We ran rev-vdW-DF2 on orthorhombic GaAlSe₃ [Cmc2₁] (under biaxial strain of +1.2% in the (010) plane) and found that its directional harmonic mean hole mass ⟨1/m_h*⟩⁻¹ is 0.430 m_e, its strain energy E_s is 2.706 meV/atom and its average in-plane stress (tensile positive) is 1.589 GPa.
We ran r²SCAN+rVV10 on WMoAs2Br2 [P3m1] (+2% biaxial strain in the (0001) plane, other dimensions held) and found that its directional harmonic mean hole mass ⟨1/m_h*⟩⁻¹ is 6.070 m_e, its strain energy E_s is 9.679 meV/atom and its average in-plane stress (tensile positive) is 3.713 GPa.
When Pb5S4Se [I4/m] is calculated with r2SCAN, the directional harmonic mean hole mass ⟨1/m_h*⟩⁻¹ is 0.148 m_e, the shear modulus (VRH average) is 31.11 GPa, the VRH-averaged elastic modulus E is 78.84 GPa, the elastic stiffness constant C11 is 121.3 GPa and the elastic stiffness constant C12 is 31.18 GPa.
When monoclinic Sc₃InGa₂Al₄Sb₁₀ [C2] is calculated with PBEsol, the directional harmonic mean hole mass ⟨1/m_h*⟩⁻¹ is 0.497 m_e.
When tetragonal LiCd₂InSe₄ [I-42m] (under biaxial strain of -1.5% in the (001) plane) is calculated with vdW-DF, the directional harmonic mean hole mass ⟨1/m_h*⟩⁻¹ is 0.345 m_e.
We ran PBEsol on tialite (Al₂TiO₅) (under biaxial strain of +1.2% in the (001) plane) and found that its directional harmonic mean hole mass ⟨1/m_h*⟩⁻¹ is 0.993 m_e, its strain energy E_s is 3.218 meV/atom and its average in-plane stress (tensile positive) is 4.455 GPa.
When tetragonal Ba₂Al₂O₅ [P4/mmm] is calculated with PBEsol (remark: doubtful), the directional harmonic mean hole mass ⟨1/m_h*⟩⁻¹ is 0.960 m_e.
We ran r2SCAN on rhombohedral CuGaTi₂S₆ [R3] (remark: doubtful) and found that its directional harmonic mean hole mass ⟨1/m_h*⟩⁻¹ is 0.780 m_e.